WCl6 adsorbate on a clean NiAl(110) substrate (coverage 1.08 per nm², intact) was studied in r2SCAN+rVV10 (remark: partly dissociated, with a bond stretched by over 18%; at best metastable, as a reacted form is lower in r2SCAN+rVV10), where its shortest W(adsorbate)-Ni(surface) bond length equals 2.46 angstrom, its shortest W(adsorbate)-Al(surface) bond length equals 3.04 angstrom, its shortest Cl(adsorbate)-Al(surface) bond length equals 2.26 angstrom, its shortest Cl(adsorbate)-Ni(surface) bond length equals 2.27 angstrom and its largest Δr(W–Cl) upon adsorption equals 0.437 angstrom. the reaction MoCp(CO)(NO)* → Mo(CO)(NO)* + (Cp)* on Mo(110) was studied in harmonic transition-state theory on rev-vdW-DF2 (remark: this method missed its lab check on barriers; a much lower path may exist; an earlier saddle may be higher; no saddle, and the path may rise further), where its 200 °C forward rate constant, log10(k/s⁻¹) equals -7.0, its 300 °C forward rate constant, log10(k/s⁻¹) equals -3.6, its 400 °C forward rate constant, log10(k/s⁻¹) equals -1.2 and its log10 of the backward rate constant in site⁻¹ s⁻¹ at 300 °C and unit coverages equals -1.6. Within PBEsol ΔSCF on r2SCAN+rVV10 geometries, a Cl atom (in Cl2Zr; bonded to Zr) of the adsorbed product of the step O-H* + O-ZrCl3* → (O)2ZrCl2* + HCl (earlier: ZrCl4 binds at O-H and loses Cl as HCl) on hydroxylated α-Al2O3(0001) (15.3 bridging OH/nm²) (coverage 0.73 per nm²) (remark: its lab check passed, but had no case like this; the product may have lower forms) is found to have a Cl 2p3/2 binding energy (referenced to the vacuum level of the adsorbate-free surface, calibrated to one measured line) of 202.28 eV. A surface O atom (bonded to 3 Ga; 1.5 Å below the surface's top heavy atom) of clean amorphous InGaZnO4 was studied in r2SCAN on r2SCAN+rVV10 geometries (remark: one small patch, and a learned potential made the glass), where its Bader atomic charge q(O) in the electronic ground state equals -1.28 e and its q_Bader(O) with the core hole (hole charge included) equals -0.77 e. Within harmonic transition-state theory on optB88-vdW//rev-vdW-DF2, the reaction Ru(chd)(CO)* → Ru(chd)* + CO* on Ru/Si-terminated CsCl-type RuSi(110) (chd: 1,3-cyclohexadiene) (remark: the same calculation in rev-vdW-DF2 missed its lab check on barriers) is found to have a 200 °C forward rate constant, log10(k/s⁻¹) of 6.7, a 300 °C forward rate constant, log10(k/s⁻¹) of 7.7, a 400 °C forward rate constant, log10(k/s⁻¹) of 8.5 and a log10 of the backward rate constant in site⁻¹ s⁻¹ at 300 °C and unit coverages of 8.2. Within rev-vdW-DF2//r2SCAN+rVV10, the reaction 1/2 H2(g) → H(surface) on H-covered Al(110) at a coverage of 13.3 H atoms/nm², starting from the clean surface (0.90 nm² cell) (remark: r2SCAN+rVV10 missed its lab check; a rebuilt layer, which a real surface needn't reach) is found to have a mean energy change of the reaction on going from zero to this coverage of 0.01 eV and a mean differential reaction energy over the coverage step from 8.9 per nm² to this coverage of 0.01 eV. Within HSE06 on r2SCAN geometries, an In atom (neighbours O at 2.15, 2.16, 2.18, 2.22 and 2.61 Å; H at 1.90 Å; nearest metal In at 3.06 Å; 1.9 Å from the defect) at an O vacancy holding one H (charge +1; as H on metal; the missing O was bonded to 3 In; nearest metals In at 2.1 Å, In at 2.3 Å, In at 2.4 Å, In at 2.9 Å and Zn at 3.2 Å) in amorphous InGaZnO_x (In/Ga/Zn molar ratio 10/1/1) (remark: such values missed their lab check, which had only other elements; a learned potential made the glass) is found to have an indium-115 quadrupolar coupling C_Q of 234 MHz and an asymmetry ηQ of the quadrupole coupling tensor of 0.71. Within ωB97M-V//ωB97X-D3(BJ), the gas-phase silylation Al(CH3CH(CH3)O)(CH3)2 + Si2H6 → Al(CH3CH(CH3)O)(SiH3)(CH3) + SiH3CH3 (remark: not checked against measurements) is found to have an enthalpy barrier at 298 K with respect to the free reactants on the singlet potential energy surface of 142.2 kJ mol⁻¹. Within r2SCAN+rVV10//rev-vdW-DF2, the reaction Ir(EtCp)(CO)2* → Ir(cyclo[C(CHCH3)CHCHCHCH])(CO)2* + H* on Ir(111) (remark: the same calculation in rev-vdW-DF2 missed its lab check) is found to have an activation energy from the adsorbed reactant of 0.61 eV and a transition-state energy relative to the gas-phase reactant of -3.60 eV. interstitial H near the interface of ZrO2/SiO2 on Si(001) (1.0 Å into the Si from interface 1, the upper (001) face of Si against SiO2, bonded to 2 Si at charge +1, bonded to 1 Zr at charge -1) was studied in HSE06 (remark: one site in one model), where its net magnetic moment (spin only) in charge state 0 equals 1 μB, its closest-neighbor bond length of the H atom, to Si, charge state 0 equals 1.552 angstrom, its partial charge of the hydrogen atom from intrinsic atomic orbitals, charge state 0 equals -0.18 e and its peak single-atom spin from Hirshfeld population analysis, on Si, in the 0 charge state equals 0.28 μB. the reaction 13/4 [AlCl3]2(g) + TiI4(g) + 13/2 H2(g) → Al3Ti(s) + 13/4 AlCl2I(g) + 1/4 AlI3(g) + 13 HCl(g) was studied in RPBE//rev-vdW-DF2 (remark: this method missed its lab check, putting depositions too far uphill), where its reaction energy without zero-point or thermal corrections equals 14.76 eV, its reaction free energy at 200 °C with each gas at 1 bar equals 10.33 eV, its reaction free energy at 300 °C with each gas at 1 bar equals 9.43 eV and its reaction free energy at 400 °C with each gas at 1 bar equals 8.55 eV. Within RPBE on rescaled rev-vdW-DF2 geometries, one In atom filling a single Si vacancy in the top atomic layer of the Si-terminated (110) facet of Mo3Si (remark: the same calculation in rev-vdW-DF2 missed its lab check on pure metals) is found to have an E_form(In_Si) with respect to InH3(g) − 3/2 H2(g) and solid Si of -0.89 eV and a ΔE_seg (this site minus the equivalent site at 3.2 Å depth) of -1.37 eV. Within ωB97M-V/C-PCM//B3LYP-D4, HF attack on a GeF3-OSiH3 cluster representing oxidized SiGe with Ge–O bond rupture in aqueous medium (3 further explicit waters, etchant at 1 mol/L, associative path) (remark: this method missed its lab check) is found to have a ΔG(TS5, Ge-O breaking) at 25 °C relative to separated reactants of -0.2 kJ mol⁻¹ and a G_rel of the product complex (25 °C, reference: infinitely separated reactants) of -44.2 kJ mol⁻¹. the reaction Si3H8(g) → 3 Si(s) + 4 H2(g) was studied in rev-vdW-DF2 (remark: not checked against measurements), where its reaction energy without zero-point or thermal corrections equals -0.87 eV, its reaction free energy at 200 °C with each gas at 1 bar equals -2.29 eV, its reaction free energy at 300 °C with each gas at 1 bar equals -2.55 eV and its reaction free energy at 400 °C with each gas at 1 bar equals -2.82 eV. Within r2SCAN+rVV10, the reaction [C5H7O2]* + HfCp(OMe)3 → OMe* + [C5H7O2]Hf(C5H5)(OMe)2 (HfCp(OMe)3 = (cyclopentadienyl)trimethoxohafnium) at a full inhibitor layer of acetylacetone (enol) (bound by Hacac + NH2* → C5H7O2* + NH3; 3.4 per nm²), less one molecule per cell, on amorphous Si3N4 surface with 4.3 NH2 nm⁻² and 4.3 NH nm⁻² (1.16 nm² cell) (remark: an unconfirmed saddle; one patch of a glass that a learned potential made; the slab has a lower form) is found to have a qB(reacting Si, TS) from Bader charge analysis of 3.17 e and a qB(reacting Hf, TS) from Bader charge analysis of 2.58 e. Ni11Zr9 (space group I4/m) (r2SCAN structure) was studied in HSE06 + Boltzmann transport with a constant mean free path (remark: not checked against measurements), where its relative resistivity change in a transverse magnetic field (orbital effect, averaged over three axes, B times mean free path of 100 T nm) equals 4.8 %, its relative resistivity change in a transverse magnetic field (orbital effect, averaged over three axes, B times mean free path of 1000 T nm) equals 120 %, its orbital contribution to the longitudinal magnetoresistance at Bλ = 100 T nm, averaged over x, y and z equals 2.4 % and its orbital contribution to the longitudinal magnetoresistance at Bλ = 1000 T nm, averaged over x, y and z equals 31 %. an unsupported 4-cation-layer (100) slab cleaved from ferroelectric o-ZrO2 (Pca21) (polar axis c, with 2 H2O taken up on each face per 26 Å² cell) was studied in one-shot HSE06 on r2SCAN+rVV10 orbitals and geometries (remark: not checked against measurements; sensitive to the arrangement of H; the k-mesh can miss a band edge), where its depth of the bulk conduction band minimum below the mean vacuum level of the two faces equals 1.42 eV. the gas-phase reaction AlF3(py) → AlF3 + pyridine (py: pyridine) was studied in PBE0-D3(BJ), where its reactant Al-N distance to the leaving group equals 1.969 angstrom, its total Mayer-Wiberg bond order to the leaving ligand equals 0.42, its relaxed stretching force constant of the bond being broken equals 166 N/m, its net charge on the dissociating ligand in the undissociated reactant from Bader analysis equals 0.06 e and its vertical electronic dissociation energy (unrelaxed fragments) equals 227 kJ mol⁻¹. gaseous AlF3 (name: aluminium trifluoride) was studied in ωB97X-D3(BJ), where its harmonic wave number ν̃ of vibration 1 of 6 in order of increasing energy equals 243 cm-1, its harmonic wave number ν̃ of vibration 2 of 6 in order of increasing energy equals 246 cm-1, its harmonic wave number ν̃ of vibration 3 of 6 in order of increasing energy equals 297 cm-1, its harmonic wave number ν̃ of vibration 4 of 6 in order of increasing energy equals 694 cm-1, its harmonic wave number ν̃ of vibration 5 of 6 in order of increasing energy equals 954 cm-1 and its harmonic wave number ν̃ of vibration 6 of 6 in order of increasing energy equals 956 cm-1. Within harmonic transition-state theory on rev-vdW-DF2, the reaction Mo(N(CH3)2)(NH2)* + H* → Mo(NH2)* + HN(CH3)2* on Mo/N-terminated β-Mo2N(001) (remark: this method missed its lab check on barriers; the saddle is only one stage's, and another may be higher; DFT didn't follow the whole path) is found to have a log10 of the site-normalized forward rate constant in s⁻¹ at unit coverages, 200 °C of -5.4, a log10 of the site-normalized forward rate constant in s⁻¹ at unit coverages, 300 °C of -2.1, a log10 of the site-normalized forward rate constant in s⁻¹ at unit coverages, 400 °C of 0.2 and a log10 of the backward rate constant in site⁻¹ s⁻¹ at 300 °C and unit coverages of 8.5. the gas-phase reaction MoOCl4 + cyclo[OSiH2OSiH2OSiH2OSiH2] → MoO(OSiH2OSiH2OSiH2OSiH2Cl)Cl3 (second reactant: a molecular model of a siloxane ring of four Si; surface modeled: silica) was studied in ωB97M-V//ωB97X-D3(BJ) (remark: not checked against measurements), where its enthalpy barrier at 298 K with respect to the free reactants on the singlet potential energy surface equals 53.7 kJ mol⁻¹. O segregated to the coincidence interface between Ru(0001) and N-terminated TaN(0001) in the WC structure (one solute atom per 1.01 nm², matched at 16:13 surface cells, rotated by 13.9°, TaN strained by 2.2% and 2.2%) was studied in RPBE (remark: the same calculation in r2SCAN missed its lab check; an idealized interface, with no sites tried inside the TaN; the fracture surfaces are metastable), where its Rice-Wang change in work of separation per solute atom, solute on the Ru fracture surface (negative if embrittling) equals -2.06 eV. Nb on Ti's site next to a vacancy of Ti in rock-salt TiN (space group Fm-3m) (in the lowest form on its migration path) was studied in r2SCAN (remark: not checked against measurements), where its lowest eigenvalue of the elastic dipole tensor (positive for lattice expansion) equals -1.7 eV, its second-largest principal component of the elastic dipole tensor (positive if the defect expands the lattice) equals -0.9 eV and its maximum eigenvalue of the elastic dipole tensor Pij (positive = expansive) equals -0.3 eV. Within r2SCAN+rVV10, (2,4-dimethylpentadienyl)(ethylcyclopentadienyl)ruthenium adsorbed on a full inhibitor layer of butylphosphonic acid (bound by BuPO3H2 + OH* → PC4H10O3* + H2O; 3.4 per nm²), less one molecule per cell, on amorphous SiO2 with 4.1 OH/nm² (1.45 nm² cell) (remark: one patch of a glass that a learned potential made; the slab has a lower form) is found to have a shortest distance from the molecule's H to an inhibitor's O of 2.34 angstrom, a vertical position of the precursor's Ru atom relative to the topmost non-hydrogen atom of the unperturbed layer, positive above of -0.5 angstrom and a net Bader charge of the adsorbed molecule of 0.01 e. Al2BaSi2 (space group Pnma) (r2SCAN structure, axes b < a < c) was studied in PBEsol, where its average Fermi velocity equals 4.50 ×10⁵ m/s. Within RPBE, an isolated Ag adatom on Ti(0001) (remark: the same calculation in r2SCAN+rVV10 missed its lab check on barriers) is found to have a hopping diffusion barrier E_hop along the lowest-barrier direction of 0.033 eV. BiAuLi2 (space group F-43m) (r2SCAN structure) was studied in LAK (remark: the lattice has imaginary phonons at 295 K in one or more functionals), where its G/A (ballistic) across (001) equals 0.197 ×10¹⁵ S/m², its G/A (ballistic) across (110) equals 0.183 ×10¹⁵ S/m² and its G/A (ballistic) across (111) equals 0.181 ×10¹⁵ S/m². Within scalar-relativistic MP2, an isolated pair of neutral I and Xe atoms (lowest electronic state found, relative to the separate atoms) (remark: not checked against measurements) is found to have an interaction potential at an internuclear distance of 0.8 Å of 820.2 eV, an interaction potential at an internuclear distance of 0.9 Å of 529.9 eV, an interaction potential at an internuclear distance of 1 Å of 347.3 eV, an interaction potential at an internuclear distance of 1.1 Å of 234.9 eV, an interaction potential at an internuclear distance of 1.2 Å of 163.3 eV and an interaction potential at an internuclear distance of 1.3 Å of 115.5 eV. the Ru(10-10) slab with a single Ta-for-Ru substitution at 3.0 Å depth was studied in RPBE on rescaled rev-vdW-DF2 geometries (remark: the same calculation in rev-vdW-DF2 missed its lab check on pure metals), where its substitution energy E_sub (Ta on the Ru site, elemental solid reference states) equals -0.97 eV and its ΔE_seg (this site minus the equivalent site at 4.6 Å depth) equals -0.22 eV. Within transition-state theory on ωB97M(2)//PBE0-D3(BJ), the gas-phase reaction Hf(iPr)(OMe)3 → HfH(OMe)3 + propene (remark: not checked against measurements) is found to have a log10 of the HPL rate constant k∞ in s⁻¹ at 200 °C of -4.1, a log10 of the HPL rate constant k∞ in s⁻¹ at 300 °C of -1.2 and a log10 of the HPL rate constant k∞ in s⁻¹ at 400 °C of 0.9. C on O's site next to Si on Hf's site in monoclinic HfO2 (space group P21/c) (charge +3, spin 1/2, on the O site with 3 Hf at a mean 2.08 Å, about C1 symmetry, nucleus: Hf with 7 O at 2.02 to 2.32 Å, 3.35 Å from the atom with the most spin) was studied in PBEsol on HSE06 geometries, where its integrated spin magnetization in the atom's Voronoi volume equals 0.011 electrons. an isolated neutral Nb–Ta atom pair (lowest electronic state found, classical scattering by the repulsive part of the potential, by centre-of-mass energy) was studied in scalar-relativistic LDA (remark: not checked against measurements), where its momentum-transport cross section for collisions at 100 eV equals 4.59 Å², its momentum-transport cross section for collisions at 300 eV equals 3.14 Å², its momentum-transport cross section for collisions at 1000 eV equals 1.86 Å² and its momentum-transport cross section for collisions at 3000 eV equals 1.05 Å².